bare monoclinic HfO2(-111), Cl atom (bonded to Hf of the surface) of reacted HCl (split into Cl (on Hf) and H (on O)), coverage 0.76 per nm²; PBEsol ΔSCF on r2SCAN+rVV10 geometries (remark: not checked against measurements; other products may be lower); EB(Cl 2p3/2) − EB(Cl 2p3/2, Cl bonded to H in HCl gas) -3.92 eV